Calculated properties

antifluorite Mg₂C by HSE -> calculated least direct gap 2.31 eV